{"compound": "V2AlC contact to ZnO (0001)", "method": "r²SCAN", "γ_int [J/m^2]": -2.32}
{"compound": "cubic TaC (100)/tetragonal MgF2 (110) stack", "method": "r2SCAN+rVV10", "remark": "this method failed a lab check: work of separation", "work of separation W_sep [J/m^2]": 0.84}
{"compound": "P-4m2 InGaAs2(100) [zincblende (110)] on I-42d CuInTe2(001)", "method": "r2SCAN+rVV10 with HSE06 band edges", "valence band offset of InGaAs2 with respect to CuInTe2 [eV]": -0.22, "conduction band offset of InGaAs2 with respect to CuInTe2 [eV]": -0.49}
{"compound": "Mo (111) contact to GaS monolayer", "method": "r2SCAN+rVV10 with HSE06 band edges", "remark": "the sheet didn't stay whole; this method failed a lab check: a barrier's change between two contacts, against spectra", "electron barrier height [eV]": 1.093, "hole barrier height [eV]": 2.181}
{"compound": "orthorhombic RuSb2 (110)/trigonal CaI2 (0001)", "method": "r2SCAN+rVV10 with HSE06 band edges", "valence band offset of RuSb2 with respect to CaI2 [eV]": 1.94, "conduction band offset of RuSb2 with respect to CaI2 [eV]": -1.81}
{"compound": "cubic BAs (110) contacted by tetragonal NbTe4 (110)", "method": "r2SCAN+rVV10 with HSE06 band edges", "remark": "this method failed a lab check: a barrier's change between two metals on one substrate", "electron barrier height [eV]": 1.61, "hole barrier height [eV]": 0.14}
{"compound": "Pd (001) on a graphite-structured C (0001) substrate", "method": "r2SCAN+rVV10", "interface distance d_int [Å]": 2.36}
{"compound": "cubic ZrC (100)/orthorhombic BaB2Se6 (001) stack", "method": "r2SCAN+rVV10", "minimum distance across the interface d_min [Å]": 2.81, "interfacial dipole [eV]": -0.14}
{"compound": "monolayer SnSe2 stacked on monolayer SnS", "method": "r2SCAN+rVV10", "remark": "unreliable, as it has next to no gap", "E_bind [meV/Å^2]": 18.45, "vertical distance between the layers [Å]": 3.287, "interfacial dipole [eV]": 0.579}
{"compound": "amorphous Ta2O5 on top of MoSe2 monolayer", "method": "r²SCAN", "remark": "a learned potential made the glass; this method failed its lab check", "ρ (insulator) [g/cm³]": 6.855, "electronic contribution to the insulator's dielectric constant": 3.909}
{"compound": "Ca2N contact to GaN (10-10)", "method": "r2SCAN with HSE06 band edges", "remark": "this method failed its lab check", "electron barrier height [eV]": 1.16, "hole barrier height [eV]": 1.99}
{"compound": "Fm-3m NiSi2(111) on Pnnm RuSb2(010)", "method": "r2SCAN+rVV10", "minimum distance across the interface d_min [Å]": 2.50, "interfacial dipole [eV]": 0.02}